Re on Al's site in zinc-blende AlAs (F-43m) was studied in DD-RSH-CAM, where its maximum stable charge state equals 2 e and its q_min (lowest stable charge state) equals -1 e.

amorphous indium tin zinc oxide (In:Sn:Zn = 3:1:2 in atomic ratio) with interstitial hydrogen (mean across sites) was studied in DD-PBE0 + transition-state theory with r2SCAN prefactors (remark: a learned potential made the glass; not checked against measurements; in r2SCAN it would probably ionise first at some sites; a larger cell would probably lower r2SCAN's barrier at some sites; leaves out hops that are too fast for the theory, which lowers the mean), where its log10(k/s⁻¹) of the lowest-barrier metal-to-metal H hop at 400 °C, q = -1 equals 7.1.

Within PW6B95-D3(BJ)//ωB97X-D3(BJ), the formation of Ir(CO)4 and HCl from IrH(CO)4 and a free Cl atom via gas-phase abstraction (remark: the same calculation in ωB97M-V missed its lab check on transition metals' reaction enthalpies; strong spin-orbit coupling is left out) is found to have an enthalpy of reaction at 298 K of -135.2 kJ mol⁻¹.

the reaction HCl* → Cl* + H* on Si/Ti-terminated C54-TiSi2(131) (axes a < b < c) was studied in harmonic transition-state theory on rev-vdW-DF2 (remark: this method missed its lab check on barriers; no saddle, as the path falls straight to the products; a reactant or product has no intact minimum), where its log10 of the reverse rate constant in s⁻¹ at 300 °C, per site at unit coverages equals -4.4.

a V_N–H complex near the SiO2/polar Al0.25Ga0.75N interface (1.3 Å inside Al0.25Ga0.75N from interface 1, where its (0001) metal face meets SiO2) was studied in HSE06 (remark: one site in one model; the passivant doesn't stay bonded at the defect; the defect moves or rebonds away from this site; its depth differs with its charge), where its total spin moment in charge state +3 equals 1 Bohr magnetons, its closest-neighbor bond length of the H atom, to O, charge state +3 equals 0.978 Å, its IAO atomic charge of H for the defect in charge state +3 equals 0.41 e and its maximum Hirshfeld spin moment on a single atom (Ga), charge state +3 equals 0.51 Bohr magnetons.

Within r²SCAN, vacancy-mediated indium diffusion in rhodium aluminide (Pm-3m) (Al-substitutional, in a pair with V_Al, rich limits at Δμ_i = 0 or zero vacancy formation energy, whichever is reached first, without other compounds) (remark: this method missed its lab check; diffusion in real samples may be far faster) is found to have an activation energy of diffusion with equilibrium vacancies, Rh-rich of 2.08 eV and an activation energy of diffusion with equilibrium vacancies, Al-rich of 3.87 eV.

PtF2 on Pt(111) was studied in optB88-vdW//rev-vdW-DF2 (remark: the same calculation in rev-vdW-DF2 missed its lab check), where its binding energy to the surface (negative if bound) equals -2.77 eV and its formation energy relative to Pt(s), HF(g) and H2(g) equals 1.60 eV.

Within HSE06, the nitrogen-nitrogen pair (N_O–N_O) in zircon-type hafnium orthosilicate (charge -1, spin 1/2, about C1 symmetry, nucleus: Hf with 7 O at 2.11 to 2.29 Å and 1 N at 2.14 Å, 2.14 Å from the atom with the most spin) (remark: this charge is never the stable one) is found to have a site spin magnetisation (Voronoi-cell integration) of 0.002 electrons, a spin-up minus spin-down s occupation in the atom's PAW sphere of -0.001 electrons and a d contribution to the site's PAW-sphere spin magnetisation of -0.001 electrons.

Within transition-state theory on PBEsol, a single Na adatom on the Rh(110) surface (remark: the same calculation in r2SCAN+rVV10 missed its lab check on barriers) is found to have an adatom hop rate per path along the easy diffusion direction at 25 °C of 3.3e+10 s⁻¹ and an adatom hop rate per path along the easy diffusion direction at 100 °C of 7.4e+10 s⁻¹.

a regular Al-O bond near the interface of Al2O3 on Si(001) (1.8 Å into the amorphous Al2O3 from interface 1, the upper (001) face of Si against Al2O3, total charge 0, reaction: Al-O + H2O → Al-OH + H-O) was studied in RPBE (remark: one path at one site in one model; an end point may not be fully relaxed; not checked against measurements), where its final-state energy on the reaction path, measured from the unreacted neutral site and isolated H2O equals 0.41 eV.

Within r2SCAN+rVV10//rev-vdW-DF2, atomic H on acac-precovered Mo(110) (2.3 acac/nm²) (1.75 nm² cell, acac: acetylacetonate) (remark: the same calculation in rev-vdW-DF2 missed its lab check on clean surfaces; the layer has a lower arrangement that the search missed) is found to have a H2(g)-referenced formation energy of -0.89 eV.

Within TASK, N_O-F complex near the a-HfO2/a-In2O3 interface (at a depth of 0.6 Å in amorphous In2O3 from interface 1) (remark: one site in one model; a metastable level in HSE06; the glass itself may hold the carrier; its depth differs with its charge; the same calculation in HSE06 missed its lab check) is found to have a defect level (-1/-2) above E_V of a-In2O3 of 1.78 eV.

A C atom (bonded to 3 H and N; one of 3 alike) of intact adsorbed NMe3 on clean c-TaN(100) with a distorted structure (adsorption density 0.65 nm⁻²) was studied in r2SCAN on r2SCAN+rVV10 geometries (remark: the thin slab distorts; the surface is metastable, as it has a lower form; the hole is probably overscreened in this small cell), where its Bader atomic charge q(C) in the core-hole final state, hole charge counted equals -0.82 e and its gain in QTAIM electron population of the adsorbate due to the core hole (exaggerates the charge transfer) equals 0.45.

A gain peak (mostly the antisymmetric C-H stretch of CH3 bonded to C) in the infrared difference spectrum (after less before, reacting groups only, field normal to the surface, 20 cm-1 line width) of the step Ge-H* + Hf(NEtMe)4 → Ge-Hf(NEtMe)3* + HNEtMe on Ge(100)-(2×1), with one H on each dimer atom (1.3 nm² cell) was studied in r2SCAN+rVV10 (remark: not checked against measurements; the product may have lower forms), where its IR intensity gained per cell (single-line equivalent at equal height) equals 20 km/mol.

Within optB86b-vdW on r2SCAN geometries, vacancy-mediated iron diffusion in niobium mononitride (P-6m2) (substitutional on the N site, paired with V_N) (remark: not checked against measurements; activation energies built on it missed their lab check) is found to have a migration energy in the (001) plane of 3.25 eV, an upper bound on the barrier to 3D long-range migration, E_m of 5.32 eV and an E_saddle,max (solute hops) − E_min (solute–vacancy pair) of 2.10 eV.

Within HSE06, interstitial O near the interface of amorphous Al2O3 on amorphous SiO2 (5.5 Å into the amorphous Al2O3 from interface 2, bonded to 1 O at charge +2, bonded to 2 Al at charge -2) (remark: one site in one model; includes a wider rearrangement of the stack; the defect moves or rebonds away from this site; not converged with the cell's size; its depth differs with its charge; this method missed its lab check; includes rebonding) is found to have an offset ΔQ of the potential energy minima in the configuration coordinate diagram, 0/-2 of 33.4 amu^½ Å.